| formula | space group | system | theory | remark | result |
|---|---|---|---|---|---|
| Sr₂SnO₄ (strontium orthostannate) | #64 | scandium substituting for tin (Sc_Sn), dopant: Sc, 16.7% | DFT (PBEsol) | - | net spin moment of the cell 1 μB; largest spin moment on one atom 0.180 μB |
| B2 Cr1 O6 Zn1 | #148 | neutral zinc antisite on the chromium site (Zn_Cr), 40-atom host supercell | HSEsol | - | net spin moment of the cell 4 μB; largest spin moment on one atom 1.795 μB |
| anticotunnite lithium oxide | - | silicon substituting for lithium (Si_Li) (4-fold site), 1/32 substitution | DFT (PBEsol) | - | net spin moment of the cell 1 μB; largest spin moment on one atom 0.092 μB |
| Ge4 O9 Sn1 | #5 | neutral copper at an interstitial site (Cuᵢ), 28-atom host supercell | DFT (PBEsol) | - | net spin moment of the cell 0.999 μB; largest spin moment on one atom 0.190 μB |
| Al3 As2 In1 P2 | #115 | neutral aluminum vacancy defect (Vac_Al) (next to 4 P), 32-atom host supercell | DFT-LDA | doubtful | net spin moment of the cell 0.059 μB; largest spin moment on one atom 0.014 μB |
| Ge1 O8 Si1 U2 | #82 | nitrogen substituting for oxygen (N_O) (next to 1 Ge), dopant: N, 12.5% | DFT (PBEsol) | - | net spin moment of the cell 3 μB; largest spin moment on one atom 1.277 μB |
| indium gallium aluminum arsenide In₃GaAl₄As₈ | #8 | neutral indium vacancy defect (Vac_In) (site 3 of 3), 32-atom host supercell | DFT (r2SCAN) | - | net spin moment of the cell 1.094 μB; largest spin moment on one atom 0.367 μB |
| wolframite InTaO4 | P2/c | Zn substituting for In, 1 in 4 | r²SCAN+rVV10 | - | net spin moment of the cell 1 μB; largest spin moment on one atom 0.133 μB |
| magnesium chromium vanadium sulfide MgCr₃VS₈ | #160 | titanium substituting for chromium (Ti_Cr), 1/6 substitution | TM | - | net spin moment of the cell 16 μB; largest spin moment on one atom 2.816 μB |
| GeS2 | P42/nmc | Mn substituting for Ge, 1 in 8 | optB88-vdW+SOC | - | net spin moment of the cell 3.007 μB; largest spin moment on one atom 3.023 μB; largest orbital moment on one atom, in size 0.012 μB |
| Na2Nb2Se3S | P3m1 | neutral Na vacancy (next to 3 S and 3 Se), 32-atom cell | DFT-LDA | doubtful | net spin moment of the cell 0.000 μB; largest spin moment on one atom 0.000 μB |
| WMoS3Se | P-3m1 | As substituting for Se, 1 in 6 | r²SCAN+D3(BJ)-ATM | doubtful | net spin moment of the cell 0.309 μB; largest spin moment on one atom 0.059 μB |
| Cd5 S4 Se2 Zn1 | #8 | neutral cadmium vacancy defect (Vac_Cd) (site 4 of 5), 24-atom host supercell | hybrid DFT (HSE06) | doubtful | net spin moment of the cell 2 μB |
| As2 Cs2 Ge1 | #72 | neutral cesium vacancy defect (Vac_Cs), 30-atom host supercell | WC | doubtful | net spin moment of the cell 0.465 μB; largest spin moment on one atom 0.094 μB |
| BiTaO4 | P-1 | Mg substituting for Bi (site 1 of 2), 1 in 4 | TASK | - | net spin moment of the cell 1 μB; largest spin moment on one atom 0.224 μB |
| alpha-nickel molybdate | #12 | lithium substituting for molybdenum (Li_Mo) (site 1 of 2), 1/4 substitution | r²SCAN+rVV10 | - | net spin moment of the cell 7 μB; largest spin moment on one atom 1.626 μB |
| Sn3O4 | P21/c | Cu substituting for Sn (6-fold site), 1 in 12 | rVV10 | doubtful: the moment doesn't fit the electron count, so bands are partly filled on this k-mesh | net spin moment of the cell 1.432 μB; largest spin moment on one atom 0.778 μB |
| Ti2Ta2Co | I4/mmm | neutral Co-on-Ta antisite, 25-atom cell | optB86b-vdW | doubtful | net spin moment of the cell 0.955 μB |
| yttrium scandium oxide Y₃ScO₆ | #36 | neutral scandium vacancy defect (Vac_Sc), 40-atom host supercell | r²SCAN+D3(BJ) | - | net spin moment of the cell 3 μB; largest spin moment on one atom 0.739 μB |
| chalcopyrite silver aluminum sulfide | - | molybdenum substituting for aluminum (Mo_Al), 1/10 substitution | DFT-LDA | - | net spin moment of the cell 1 μB; largest spin moment on one atom 0.786 μB |
| Br1 H1 I1 Y1 | #187 | hafnium substituting for yttrium (Hf_Y) (site 2 of 2), 1/8 substitution | optB88-vdW | - | net spin moment of the cell 0.999 μB; largest spin moment on one atom 0.264 μB |
| Al1 Ga7 Se4 Te4 | #156 | neutral selenium antisite on the gallium site (Se_Ga) (site 6 of 7), 48-atom host supercell | rVV10 | doubtful: the moment doesn't fit the electron count, so bands are partly filled on this k-mesh | net spin moment of the cell 0.881 μB; largest spin moment on one atom 0.189 μB |
| Cl1 O3 Sc1 Sr2 | #129 | neutral chlorine vacancy defect (Vac_Cl), 28-atom host supercell | PBEsol+U | doubtful | net spin moment of the cell 0.375 μB; largest spin moment on one atom 0.087 μB |
| Mg6SnO8 | Fm-3m | Cu substituting for Mg, 1 in 24 | DFT (PBEsol) | - | net spin moment of the cell 1 μB; largest spin moment on one atom 0.613 μB |